formula & symmetry & case & theory & N(E) within ~0.4 eV of E_F [states/eV per atom] \\
\hline
sodium molybdenum selenide (NaMo₆Se₈) & R3̄ & P_Se defect (next to 4 Mo), 1 in 16 & HSE06 hybrid DFT & 0.298 \\